Ge$_3$Mg$_2$O$_8$ (C2/m) was studied in HSE, where its E$_{form}$ equals -2.06 eV/atom.

Ca$_2$ScSi$_2$ (P4/mbm) was studied in r²SCAN, where its E$_{form}$ equals -0.54 eV/atom.

GeO$_3$Sr$_4$ (Cmcm) was studied in r²SCAN, where its E$_{form}$ equals -2.34 eV/atom.

Within r²SCAN, CCo$_2$Fe (P$\bar{3}$m1) is found to have an E$_{form}$ of 0.19 eV/atom.

Within r²SCAN, Al$_7$Ni$_8$Sn$_2$ (P$\bar{3}$m1) is found to have an E$_{form}$ of -0.53 eV/atom.

GePRh (P2$_1$/c) was studied in r²SCAN, where its E$_{form}$ equals -0.51 eV/atom.

CaIrZn (Cmcm) was studied in r²SCAN, where its E$_{form}$ equals -0.44 eV/atom.

O$_8$Pb$_5$ (C2/m) was studied in HSE, where its E$_{form}$ equals -0.85 eV/atom.